PtZnIn in F-43m, (110) surface, 10.9 Å film / r²SCAN (remark: doubtful: the k-mesh, or the interpolation on it, may be too coarse) / DOS within ~0.2 eV of EF 0.432 states/eV per atom
Ga4 La1 Ti2 in I4/mmm / vdW-DF3-opt2 / DOS within ~0.2 eV of EF 0.878 states/eV per atom
Se1 Te1 Zn2 in I-42d / GGA-PBEsol / lowest zone-center optical phonon frequency (negative if imaginary) 59.51 cm⁻¹
Al1 Co5 Ga4 in P4/mmm, (110) face, 8.0 Å film / HSEsol / theoretical bandgap energy 0.00 eV
Al3 Cu1 Ru1 in I4mm, (110) face, 8.8 Å film / GGA-PBEsol (remark: doubtful) / DOS within ~0.2 eV of EF 0.395 states/eV per atom
Al9 Ca2 La1 in R-3m, strontium on the calcium site (Sr_Ca), 1 in 8 / r²SCAN / DOS within ~0.4 eV of EF 0.414 states/eV per atom
Co7 Ge6 Hf4 in Im-3m / HSEsol / DOS within ~0.4 eV of EF 0.403 states/eV per atom
Ir4Cd3Si in Fmmm / HSE / mean atomic volume 15.5 Å^3/atom